Computed values

Zn2RuLa (Pnma) | r2SCAN | enthalpy of formation: -0.37 eV atom⁻¹
SrBaNCl (R-3m) | r²SCAN+rVV10 | enthalpy of formation: -1.70 eV atom⁻¹
C15H15ClCuN3 (Cmc21) | r²SCAN+rVV10 | enthalpy of formation: -0.04 eV atom⁻¹
In7GaBi2 (C2/c) | r²SCAN+rVV10 | enthalpy of formation: 0.03 eV atom⁻¹